Computed values

Task: estimate the DFT-r2SCAN result for interstitial O in an W(110)-electroded amorphous HfO$_2$ stack with an areal O excess of 6.2 nm⁻² (interface #1, 1.3 Å from the electrode's outermost atomic layer, 8.8×10¹³/cm²) (remark: one site in one model; includes a wider rearrangement of the stack; not checked against measurements).
Answer: formation energy with E$_F$ at the electrode Fermi level, relative to O$_2$ molecules -4.01 eV

Q: What does DFT-PBEsol give for interstitial N in a stack of monoclinic HfO2(010) between TiN(001) electrodes with 7.5 more O per nm² (in the electrode's outer plane at interface 1, 9.4×10¹³ per cm²) (remark: one site in one model; not checked against measurements)?
A: The formation energy with E$_F$ at the electrode Fermi level, relative to N$_2$ molecules is 0.59 eV.